First-principles data

Task: estimate the PBEsol on HSE06 geometries result for a complex of C substituting for N and a H interstitial in wurtzite aluminum nitride (charge -1, spin 1/2, about Cs symmetry, nucleus: Al with 1 H at 1.80 Å, 3 N at 1.92 Å and 1 C at 1.96 Å, 1.8 Å from the atom with the most spin) (remark: this charge is never the stable one).
Answer: ²⁷Al CQ -3.04 MHz and ∫(ρ↑ − ρ↓) dV over the atom's Voronoi cell 0.023 electrons

Q: What does ωB97M-V//ωB97X-D3(BJ) give for the gas-phase dissociative ionization e⁻ + WHF → WF⁺ + H + 2 e⁻ (remark: not checked against measurements)?
A: The thermodynamic threshold (T = 0 K) is 11.10 eV.

Task: estimate the RPBE-D3//r2SCAN+rVV10 result for Br2 adsorbed on OH-terminated amorphous Al2O3 (7.2 OH nm⁻²) (coverage 0.90 per nm², intact) (remark: not checked against measurements; one small patch, and a learned potential made the glass; the surface is metastable, as it has a lower form; a bond of the surface opens).
Answer: adsorption energy (negative if bound) -0.91 eV

Task: estimate the rev-vdW-DF2 result for outward diffusion of P at the Rh(110) surface (1.6 P atoms/nm², from its most stable site 2.15 to 4.3 Å deep to that on the surface) (remark: not checked against measurements; metastable, as a structure with a displaced host atom lies lower; only for the fall into a nearer minimum, so the whole way out may be far slower; the saddle leads to a state with a displaced host atom).
Answer: prefactor of the rate constant at 300 °C 9.1e+12 s⁻¹

Q: What does r2SCAN on HSE06 geometries give for Cr substituting for Hf in monoclinic hafnia (P2_1/c) (charge 0, spin 1, about C1 symmetry, nucleus: O with 1 Cr at 1.81 Å and 2 Hf at 2.21 to 2.23 Å, 1.81 Å from the atom with the most spin) (remark: in a test radical the isotropic part was over 25% off the all-electron value)?
A: The ¹⁷O isotropic hyperfine coupling constant is 5.60 MHz and the b(¹⁷O) in A∥ = a + 2b is -6.39 MHz.

Q: What does r2SCAN-D4//ωB97X-D3(BJ) give for gas-phase negative ion formation via e⁻ + SiOFBr → SiOBr⁻ + F (remark: not checked against measurements)?
A: The thermodynamic threshold (T = 0 K) is 2.90 eV.

Q: What does DFT-HSE06 give for a C dangling bond (backed by three Si, a C adatom over a second-layer C) near the interface of nitrided SiO2 on the polar faces of 4H-SiC (0.5 Å into the amorphous SiO2 from interface 1, the Si face, (0001), of 4H-SiC against nitrided SiO2, total charge +1, reaction: C-H + H on an anion → bare C + H2) (remark: one path at one site in one model; the bonds that change differ from those named; an end point may not be fully relaxed; this method missed its lab check)?
A: The energy of the final state relative to the neutral dangling bond alone, H2 in the gas and a hole at the valence edge of 4H-SiC is -2.54 eV.

Task: estimate the PBE0-D3(BJ)//ωB97X-D3(BJ) result for the gas-phase ion-pair formation e⁻ + WO2(OH)(OtBu) → WO2(OH)⁻ + OtBu⁺ (rearranged) + e⁻ (remark: not checked against measurements).
Answer: thermodynamic threshold (T = 0 K) 8.62 eV

Task: estimate the B2GP-PLYP-D3(BJ)//ωB97X-D3(BJ) result for gaseous 1-C6H12 (name: 1-hexene).
Answer: IE_v 9.57 eV and adiabatic ionization potential 9.15 eV

Q: What does PBEsol on rescaled r2SCAN geometries give for Cl_i migration in cubic tungsten (Im-3m) (remark: not checked against measurements)?
A: The Em (3D diffusion, without ZPE) is 0.17 eV and the activation energy for three-dimensional migration including r2SCAN zero-point energy is 0.15 eV.

Q: What does DFT (LDA) give for a bilayer of H-MoSTe (S-Mo-Te from the bottom) on WSe2 in AbA BaB stacking (sites lettered from the bottom, anions in capitals, strained to a common lattice) (remark: not checked against measurements)?
A: The VB edge position relative to E_vac on the upper side is -3.860 eV and the CBM vs. vacuum (top surface) is -3.545 eV.

Task: estimate the rev-vdW-DF2//r2SCAN+rVV10 result for the reaction AlMe2(OiPr) → AlMe(OiPr)* + Me* (AlMe2(OiPr) = isopropoxodimethylaluminium) at a full inhibitor layer of acetylacetone (enol) (bound by Hacac → C5H7O2* + ½ H2; 2.5 per nm²), less one molecule per cell, on bare ruthenium(0001) (1.57 nm² cell) (remark: not checked against measurements; other bonds change too).
Answer: ΔE, separated reactants → adsorbed products -2.58 eV

Q: What does transition-state theory on HSE06-D3(BJ)//r2SCAN+rVV10 with a CCSD(T) cluster correction give for the etch step (*Si)(*SiH)2SiH + H2O(g) → (*Si)(*SiH)2Si(OH) + H2(g) (H2O replacing H) on H-terminated Si(110) (one H per surface Si atom) (1.25 nm² cell) (remark: r2SCAN+rVV10 missed its lab check on barriers)?
A: The log10(r/s⁻¹) for barrier crossing per vacant site from the gas at 1 Torr and 25 °C is -25.5, the log10(r/s⁻¹) for barrier crossing per vacant site from the gas at 1 Torr and 250 °C is -13.6, the log10(r/s⁻¹) for barrier crossing per vacant site from the gas at 1 Torr and 600 °C is -7.2 and the log₁₀ of the surface reaction rate constant k (s⁻¹) from the adsorbed state at 25 °C is -19.2.

Q: What does RPBE on r2SCAN geometries give for Cu_i migration in hexagonal hafnium (P6_3/mmc) (remark: not checked against measurements; a lower path may be missing; activation energies built on it missed their lab check)?
A: The energy barrier for migration parallel to [001] is 0.50 eV and the upper-bound activation energy for migration in three dimensions is 0.50 eV.

Task: estimate the B3LYP-D4/C-PCM result for the first intermediate in the aqueous cleavage of the Si-O bond of Si(OH)2F-OSi(OH)3 (a cluster model of SiO2) by HF with HCl (3 further explicit waters, etchant at 1 mol/L, its parts already together, associative path; at this point: adduct).
Answer: Si-O bond distance (bond to the leaving group) 1.663 Å

Task: estimate the PBE0-D3(BJ)/SMD//B3LYP-D4 with 12 explicit outer waters result for the aqueous half-reaction [Sn(H2PO4)(OH)3(H2O)2] + 2 H⁺ + 2 e⁻ ⇌ [Sn(HPO4)(H2O)3] + 2 H2O (ligand, in any protonation state: phosphate) (remark: the method's mean absolute error on like measurements is 0.19 V).
Answer: E⁰ vs. standard hydrogen electrode 0.30 V

Q: What does r2SCAN ΔSCF give for an O atom (of a hydroxyl; neighbours Zn at 2.13 Å (which has 4 O), In at 2.24 Å (5 O), In at 2.31 Å (5 O); H at 0.974 Å; 0.97 Å from the defect) at interstitial H (charge -1; as a hydroxyl; nearest metals Zn at 2.6 Å, In at 2.6 Å, In at 2.7 Å, Ga at 3.0 Å and Ga at 3.1 Å) in non-crystalline In–Ga–Zn oxide with [In]:[Ga]:[Zn] = 1:3:2 (remark: a learned potential made the glass; metals trap two of the electrons, and in HSE06 such forms are almost never as stable as charge +1; without the cell's charged background, about 0.2 eV higher per unit of positive charge)?
A: The oxygen 1s core-level binding energy minus its mean value in the film without defects is 1.26 eV.

Task: estimate the r2SCAN+rVV10 result for Mo(NMe2)4 adsorbed on hydroxylated monoclinic ZrO2(-111), with 4.5 bridging OH per nm² (coverage 0.75 per nm², intact) (remark: a lower magnetic state wasn't used; at best metastable, as a reacted form is lower in r2SCAN+rVV10; a bond of the surface opens).
Answer: E_def,surf 1.01 eV, adsorbate deformation energy 2.68 eV, interaction energy between the distorted adsorbate and distorted surface -5.32 eV and nonlocal correlation contribution to the adsorption energy (dispersion) -1.05 eV

Task: estimate the PBE0-D3(BJ)//ωB97X-D3(BJ) result for the gas-phase dissociative electron attachment e⁻ + RuCpMe(CO) → RuCpMe⁻ + CO (remark: not checked against measurements; a ground state's spin is unsure).
Answer: thermodynamic threshold (T = 0 K) 1.72 eV

Task: estimate the r2SCAN + spin-orbit coupling result for hexagonal LuCd2 (P6/mmm) (remark: not checked against measurements; the lattice has imaginary phonons at 295 K in one or more functionals).
Answer: ballistic conductance per unit area across the (0001) plane 0.817 ×10¹⁵ S/m², ballistic conductance per unit area across the (10-10) plane 0.585 ×10¹⁵ S/m², ballistic conductance per unit area across the (11-20) plane 0.604 ×10¹⁵ S/m², ballistic conductance per unit area across the (10-11) plane 0.791 ×10¹⁵ S/m² and direction-averaged specific Sharvin conductance 0.706 ×10¹⁵ S/m²

Task: estimate the DFT-r2SCAN result for an H atom (of a hydroxyl; nearest O at 1.007 and 1.62 Å; its O has In at 2.17 Å (which has 6 O), In at 2.21 Å (6 O), In at 2.34 Å (6 O)) at interstitial H (charge -1; as a hydroxyl; nearest metals In at 2.4 Å, In at 2.6 Å, In at 2.7 Å, In at 2.8 Å and Ga at 3.1 Å) in amorphous indium gallium oxide with an atomic In:Ga ratio of 2:1 (remark: such values missed their lab check, which had only other elements; a learned potential made the glass; metals trap two of the electrons, and in HSE06 such forms are almost never as stable as charge +1).
Answer: nuclear quadrupole coupling constant C_Q of ²H 0.180 MHz and quadrupolar asymmetry parameter ηQ 0.07

Q: What does HSE06 on r2SCAN geometries give for an O atom (bonded to 3 In and 1 Zn; 3.11 Å from the defect) at interstitial H (charge -1; as a hydroxyl; nearest metals Zn at 2.2 Å, In at 2.6 Å, Ga at 2.6 Å, In at 2.7 Å and In at 2.8 Å) in a-InGaZnO4 obtained at a quenching rate of 3 K ps⁻¹ (remark: such values missed their lab check; a learned potential made the glass; metals trap two of the electrons, and in HSE06 such forms are almost never as stable as charge +1; includes a lasting rearrangement of the glass)?
A: The ¹⁷O quadrupolar coupling constant C_Q is -2.53 MHz.

Task: estimate the ωB97M-V/SMD//B3LYP-D4 result for the aqueous cleavage of the Al-N bond of [Al(OH)3-NH2]⁻ (a cluster model of AlN in an alkali) by H2O2 (keeping its O-O bond) (3 further explicit waters, etchant at 1 mol/L, a path on which the metal first binds the new group) (remark: this method missed its lab check; includes the metal's uptake of water; the metal may hold too few waters).
Answer: Gibbs energy change ΔG for forming the prereaction complex from the separated reactants at 25 °C -55.0 kJ mol⁻¹, free energy of the Al–O bond-forming transition state TS1 relative to the isolated reactants at 25 °C -12.2 kJ mol⁻¹, Gibbs free energy of the intermediate (bond intact, new non-water ligand on the metal) relative to the separated reactants at 25 °C -57.9 kJ mol⁻¹, G(TS2) − G(separated reactants) for the Al–N bond-breaking step at 25 °C -45.0 kJ mol⁻¹ and Gibbs free energy of the product complex relative to the separated reactants at 25 °C -63.8 kJ mol⁻¹

Task: estimate the transition-state theory on HSE06-D3(BJ)//r2SCAN+rVV10 result for the reaction O-H* + Hf(OtBu)4 → O-Hf(OtBu)3* + tBuOH (Hf(OtBu)4 = tetrakis(tert-butoxo)hafnium) on a-TiO2 (4.1 OH/nm²) (1.46 nm² cell, gas at 10 Pa) (remark: r2SCAN+rVV10 missed its lab check on sticking probabilities; an upper limit; crowded by its periodic images; no saddle was found; one patch of a glass that a learned potential made; the path is probably at a poor site).
Answer: log10(r_net / s⁻¹) per site at 150 °C, competing reactions neglected 3.6, log10(r_net / s⁻¹) per site at 250 °C, competing reactions neglected 4.0, log10(r_net / s⁻¹) per site at 350 °C, competing reactions neglected 4.0 and log10(r_net / s⁻¹) per site at 450 °C, competing reactions neglected 4.0